Formula; Case; Theory; Remark; Result
clean W(110) surface; "reaction Hf(NMe2)4 → C8H23HfN4* + H* (by C-H scission; Hf(NMe2)4 = tetrakis(dimethylamido)hafnium), in-plane cell area 1.13 nm², pressure of the gas 10 Pa"; transition-state theory on r2SCAN+rVV10; this method missed its lab check on sticking probabilities; "log10 of the net rate per site in s⁻¹, ignoring competing reactions (150 °C) 4.1; log10 of the net rate per site in s⁻¹, ignoring competing reactions (250 °C) 4.1; log10 of the net rate per site in s⁻¹, ignoring competing reactions (350 °C) 4.0; log10 of the net rate per site in s⁻¹, ignoring competing reactions (450 °C) 4.0"
amorphous SiO2 with 4.1×10¹⁴ OH/cm²; "reaction [CH3O3S]* + Ru(EtCp)2 → EtCp* + [CH3O3S]Ru(EtCp) (Ru(EtCp)2 = bis(ethylcyclopentadienyl)ruthenium) at a full inhibitor layer of methanesulfonic acid (bound by MeSO3H + OH* → CH3SO3* + H2O; 3.4 per nm²), in-plane cell area 1.45 nm², pressure of the gas 10 Pa"; transition-state theory on rev-vdW-DF2//r2SCAN+rVV10; "not checked against measurements; from a constrained structure, not a true saddle; one patch of a glass that a learned potential made; the constraint may raise the top; the slab has a lower form; with estimated vibrations"; "log10 of the net rate per site in s⁻¹, ignoring competing reactions (150 °C) -39.9; log10 of the net rate per site in s⁻¹, ignoring competing reactions (250 °C) -32.9; log10 of the net rate per site in s⁻¹, ignoring competing reactions (350 °C) -28.1"
bare Ru(0001); "reaction Hf(MeCp)2Me(OMe) → C14H19HfO* + H* (by C-H scission; Hf(MeCp)2Me(OMe) = methoxo(methyl)bis(methylcyclopentadienyl)hafnium) at a full inhibitor layer of butanethiol (bound by BuSH → C4H9S* + ½ H2; 5.7 per nm²), 1.57 nm² cell, gas at 10 Pa"; transition-state theory on optB88-vdW//r2SCAN+rVV10; "not checked against measurements; a surface atom is drawn up, over an unknown barrier; from a constrained structure, not a true saddle; the final products' energy is unknown; the inhibitors move aside, over an unknown barrier; with estimated vibrations"; "log10 of the net rate per site in s⁻¹, ignoring competing reactions (150 °C) -72.5; log10 of the net rate per site in s⁻¹, ignoring competing reactions (250 °C) -59.5; log10 of the net rate per site in s⁻¹, ignoring competing reactions (350 °C) -50.6"
amorphous HfO2 with 6.7×10¹⁴ OH/cm²; reaction HfCpCl3 → Hf(C5H5)Cl2* + Cl* (HfCpCl3 = trichloro(cyclopentadienyl)hafnium), in-plane cell area 1.19 nm², pressure of the gas 10 Pa; transition-state theory on rev-vdW-DF2//r2SCAN+rVV10; "this method missed its lab check on sticking probabilities; one patch of a glass that a learned potential made; the product can fall back, so it assumes a further step that takes 1 s"; "log10 of the net rate per site in s⁻¹, ignoring competing reactions (150 °C) -3.0; log10 of the net rate per site in s⁻¹, ignoring competing reactions (250 °C) -2.5; log10 of the net rate per site in s⁻¹, ignoring competing reactions (350 °C) -2.7; log10 of the net rate per site in s⁻¹, ignoring competing reactions (450 °C) -4.4"
a-Si3N4 with 4.3 NH2/nm² and 4.3 NH/nm²; "reaction Mo(CO)6 → MoC6O6(NH2)* (in which the surface's Si-N bond parts, with what it took from the surface in brackets) at a full inhibitor layer of trichloro(propyl)silane (bound by Si(nPr)Cl3 + H* → SiC3H7Cl2* + HCl; 2.6 per nm²), in-plane cell area 1.16 nm², pressure of the gas 10 Pa"; transition-state theory on HSE06-D3(BJ)//r2SCAN+rVV10; "not checked against measurements; a higher saddle may lie on the way; an unconfirmed saddle; its edge-sharing tetrahedra may be unusually reactive; one patch of a glass that a learned potential made; the product can fall back, so it assumes a further step that takes 1 s; the slab has a lower form; with estimated vibrations"; "log10 of the net rate per site in s⁻¹, ignoring competing reactions (150 °C) -32.1; log10 of the net rate per site in s⁻¹, ignoring competing reactions (250 °C) -26.2; log10 of the net rate per site in s⁻¹, ignoring competing reactions (350 °C) -23.7"
amorphous Al2O3 with 7.2 OH per nm²; "reaction O-H* + MoOCl4 → O-MoOCl3* + HCl at a full inhibitor layer of (dimethylamino)trimethylsilane (bound by SiMe3(NMe2) + H* → SiC3H9* + C2H7N; 2.7 per nm²), less one molecule per cell,, 1.11 nm² cell, gas at 10 Pa"; transition-state theory on rev-vdW-DF2//r2SCAN+rVV10; "not checked against measurements; one patch of a glass that a learned potential made; the slab has a lower form; with estimated vibrations"; "log10 of the net rate per site in s⁻¹, ignoring competing reactions (250 °C) 4.1; log10 of the net rate per site in s⁻¹, ignoring competing reactions (400 °C) 3.5; log10 of the net rate per site in s⁻¹, ignoring competing reactions (550 °C) 2.8"
Si0.5Ge0.5(100)-(2×1), with one H on each dimer atom; reaction Ge-H* + Si2H6 → Ge-SiH3* + SiH4, 1.22 nm² cell, gas at 10 Pa; transition-state theory on r2SCAN+rVV10; "this method missed its lab check on sticking probabilities; one random arrangement of the alloy; with estimated vibrations"; "log10 of the net rate per site in s⁻¹, ignoring competing reactions (150 °C) -20.0; log10 of the net rate per site in s⁻¹, ignoring competing reactions (250 °C) -16.0; log10 of the net rate per site in s⁻¹, ignoring competing reactions (350 °C) -13.2; log10 of the net rate per site in s⁻¹, ignoring competing reactions (450 °C) -11.2"
clean Cu(111) surface; "reaction AlMe3 → C3H8Al* + H* (by C-H scission; AlMe3 = trimethylaluminium), in-plane cell area 0.88 nm², pressure of the gas 10 Pa"; transition-state theory on optB88-vdW//r2SCAN+rVV10; "r2SCAN+rVV10 missed its lab check on sticking probabilities; assumes that the H is carried off"; "log10 of the net rate per site in s⁻¹, ignoring competing reactions (150 °C) -4.2; log10 of the net rate per site in s⁻¹, ignoring competing reactions (250 °C) -3.5; log10 of the net rate per site in s⁻¹, ignoring competing reactions (350 °C) -3.0; log10 of the net rate per site in s⁻¹, ignoring competing reactions (450 °C) -2.6"
bare Mo(110); "reaction [C5HF6O2]* + MoO2Cl2 → Cl* + [C5HF6O2]MoO2Cl* at a full inhibitor layer of hexafluoroacetylacetone (enol) (bound by Hhfac → C5HO2F6* + ½ H2; 2.6 per nm²), 1.54 nm² cell, gas at 10 Pa"; transition-state theory on rev-vdW-DF2//r2SCAN+rVV10; "not checked against measurements; no saddle was found; the product can fall back, so it assumes a further step that takes 1 s; the products lie above the transition state; with estimated vibrations"; "log10 of the net rate per site in s⁻¹, ignoring competing reactions (250 °C) -23.2; log10 of the net rate per site in s⁻¹, ignoring competing reactions (400 °C) -21.2; log10 of the net rate per site in s⁻¹, ignoring competing reactions (550 °C) -19.9"
hydroxylated m-ZrO2(-111) with 4.5 × 10¹⁴ bridging OH/cm²; "reaction O-H* + MoO2Cl2 → O-MoO2Cl* + HCl at a full inhibitor layer of butanal (bound by butanal + H* → C4H9O*; 3.0 per nm²), in-plane cell area 1.33 nm², pressure of the gas 10 Pa"; transition-state theory on optB88-vdW//r2SCAN+rVV10; "not checked against measurements; a lower path may exist; from a constrained structure, not a true saddle; other bonds change too; the top may be a constrained point on the way into the layer; with estimated vibrations"; "log10 of the net rate per site in s⁻¹, ignoring competing reactions (250 °C) 1.8; log10 of the net rate per site in s⁻¹, ignoring competing reactions (400 °C) 1.0; log10 of the net rate per site in s⁻¹, ignoring competing reactions (550 °C) 0.6"
clean TiN(100); "reaction Et2S → C4H9S* + H* (by C-H scission, with the H going to the surface's N; Et2S = diethyl sulfide), in-plane cell area 1.16 nm², pressure of the gas 10 Pa"; transition-state theory on optB88-vdW//r2SCAN+rVV10; "r2SCAN+rVV10 missed its lab check on sticking probabilities; the product can fall back, so it assumes a further step that takes 1 s; with estimated vibrations"; "log10 of the net rate per site in s⁻¹, ignoring competing reactions (150 °C) -13.8; log10 of the net rate per site in s⁻¹, ignoring competing reactions (250 °C) -13.5; log10 of the net rate per site in s⁻¹, ignoring competing reactions (350 °C) -13.3; log10 of the net rate per site in s⁻¹, ignoring competing reactions (450 °C) -13.2"
clean Co(0001) surface; reaction MoOCl4 → MoOCl3* + Cl*, in-plane cell area 0.84 nm², pressure of the gas 10 Pa; transition-state theory on optB88-vdW//r2SCAN+rVV10; "r2SCAN+rVV10 missed its lab check on sticking probabilities; a lower path may exist; its electronic state is in doubt; the adsorbed molecule has a nearly broken bond; the product can fall back, so it assumes a further step that takes 1 s; with estimated vibrations"; "log10 of the net rate per site in s⁻¹, ignoring competing reactions (150 °C) 4.1; log10 of the net rate per site in s⁻¹, ignoring competing reactions (250 °C) 3.7; log10 of the net rate per site in s⁻¹, ignoring competing reactions (350 °C) 3.1; log10 of the net rate per site in s⁻¹, ignoring competing reactions (450 °C) 2.6"